Calculations on a Ga atom occupying a Ge lattice site in tetragonal WGeSi [I4mm] (sublattice concentration 1/9) with DFT-PBEsol yield a unit-cell parameter a of 3.252 angstrom, a c of 8.026 angstrom, an average bond length at the dopant site (10 nearest neighbors) of 2.669 angstrom and a relative change in volume per atom of 0.004 %.
With DFT-PBEsol, we obtain for a Si atom occupying a Sn lattice site (site 1 of 2) in rhombohedral CdZnSn2O6 [R3] (sublattice concentration 1/8) a unit-cell parameter a of 5.348 angstrom, a c of 14.44 angstrom, an average bond length at the dopant site (6 nearest neighbors) of 1.832 angstrom and a relative change in volume per atom of -2.311 %.
With DFT-PBEsol, we obtain for a free-standing 2D crystal of CdPO3 a unit-cell parameter a of 5.293 angstrom, a ⟨d_NN⟩ of 1.722 angstrom, a thickness between the outermost atoms of 2.803 angstrom and a mean separation ⟨d⟩ between phosphorus and its 3 closest neighbors of 1.563 angstrom.
Calculations on trigonal Cd2ZnS2Se [P3m1] with DFT-PBE yield a unit-cell parameter a of 4.146 angstrom, a c of 10.17 angstrom, a ρ_calc of 4.752 g/cm^3, a ⟨d_NN⟩ of 2.482 angstrom and a closest atom–atom distance of 2.351 angstrom.
With DFT (r2SCAN), we obtain for a Cu atom occupying a Zn lattice site in trigonal Mg3Zn2CdO6 [P31m] (sublattice concentration 1/6) a unit-cell parameter a of 5.732 angstrom, a c of 5.257 angstrom, an average bond length at the dopant site (4 nearest neighbors) of 1.970 angstrom and a relative change in volume per atom of -0.102 %.
Calculations on wurtzite SiGe [P63mc] with DFT (LDA) yield a unit-cell parameter a of 3.870 angstrom, a c of 6.397 angstrom, a ρ_calc of 4.031 g/cm^3, a ⟨d_NN⟩ of 2.375 angstrom and a mean separation ⟨d⟩ between germanium and its 4 closest neighbors of 2.380 angstrom.
With DFT-PBEsol, we obtain for a Sn atom occupying a vanadium lattice site in rock-salt VO (sublattice concentration 1/16) a unit-cell parameter a of 4.263 angstrom, an average bond length at the dopant site (6 nearest neighbors) of 2.331 angstrom and a relative change in volume per atom of 5.262 %.
With DFT-PBEsol, we obtain for a Cd atom occupying a Ga lattice site in tetragonal Ag2GaAlSe4 [I-4] (sublattice concentration 1/4) a unit-cell parameter a of 5.911 angstrom, a c of 11.25 angstrom, an average bond length at the dopant site (4 nearest neighbors) of 2.600 angstrom and a relative change in volume per atom of 1.105 %.